First-principles data

Calculations on an inhibitor layer of butylphosphonic acid (bound by BuPO3H2 + H* → PC4H10O3* + H2) on Si(100) (2×1) reconstructed surface with every dimer atom capped by one H (1.18 nm² surface unit cell) with HSE06-D3(BJ)//r2SCAN+rVV10 (remark: r2SCAN+rVV10 missed its lab check on layers' densities and losses; this layer may not form) yield a number of molecules per unit area at saturation (until sites run out or further molecules gain over 0.5 eV less than the first) of 5.1 molecules per nm².

With rev-vdW-DF2//r2SCAN+rVV10, we obtain for an inhibitor layer of 1,2,4-triazole (bound by triazole + NH2* → C2H2N3* + NH3) on amorphous Si3N4 with 4.3 NH2 and 4.3 NH per nm² (1.16 nm² cell) (remark: r2SCAN+rVV10 missed its lab check on layers' densities and losses; one patch of a glass that a learned potential made; the slab has a lower form; this layer may not form) a number of molecules per unit area at saturation (until sites run out or further molecules gain over 0.6 eV less than the first) of 3.4 molecules per nm².

Calculations on an inhibitor layer of butylsilane (bound by SiH3(nBu) → SiC4H11* + ½ H2) on clean Cu(111) (1.48 nm² surface unit cell) with RPBE//r2SCAN+rVV10 (remark: r2SCAN+rVV10 missed its lab check on layers' densities and losses; a denser layer of further products may form) yield a number of molecules per unit area at saturation (until sites run out or further molecules gain over 0.8 eV less than the first) of 4.7 molecules per nm².

With r2SCAN+rVV10, we obtain for an inhibitor layer of hexamethyldisilazane (bound by SiMe3(NHSiMe3) → Si2C6H18N* + ½ H2) on clean Ru(0001) (1.57 nm² surface unit cell) (remark: this method missed its lab check on layers' densities and losses) a number of molecules per unit area at saturation (until sites run out or further molecules gain over 0.9 eV less than the first) of 1.9 molecules per nm².

Calculations on an inhibitor layer of pyridine (bound by pyridine → pyridine*) on amorphous Ta2O5 with 4.7 OH per nm² (1.27 nm² cell) with ωB97M-V//r2SCAN+rVV10 (remark: r2SCAN+rVV10 missed its lab check on layers' densities and losses; one more molecule would fit; one patch of a glass that a learned potential made; the slab has a lower form) yield a number of molecules per unit area at saturation (until sites run out or further molecules gain over 0.5 eV less than the first) of 1.6 molecules per nm².

With rev-vdW-DF2//r2SCAN+rVV10, we obtain for an inhibitor layer of methanethiol (bound by MeSH → CH3S* + ½ H2) on clean (100)-oriented TiN surface (1.78 nm² surface unit cell) (remark: r2SCAN+rVV10 missed its lab check on layers' densities and losses; its electronic state is in doubt) a number of molecules per unit area at saturation (until sites run out or further molecules gain over 0.9 eV less than the first) of 6.2 molecules per nm².

Calculations on an inhibitor layer of aniline (bound by aniline → C6H6N* + H*) on clean, unfunctionalized surface of amorphous HfO2 (1.19 nm² surface unit cell) with optB88-vdW//r2SCAN+rVV10 (remark: r2SCAN+rVV10 missed its lab check on layers' densities and losses; one patch of a glass that a learned potential made) yield a number of molecules per unit area at saturation (until sites run out or further molecules gain over 0.5 eV less than the first) of 1.7 molecules per nm².

With optB88-vdW//r2SCAN+rVV10, we obtain for an inhibitor layer of tris(dimethylamino)(methyl)silane (bound by SiMe(NMe2)3 + H* → SiC5H15N2* + C2H7N) on a-Al2O3 (7.2 OH/nm²) (1.11 nm² surface unit cell) (remark: r2SCAN+rVV10 missed its lab check on layers' densities and losses; one patch of a glass that a learned potential made; the full layer is bonded otherwise than a lone molecule; the slab has a lower form) a number of molecules per unit area at saturation (until sites run out or further molecules gain over 0.7 eV less than the first) of 1.8 molecules per nm².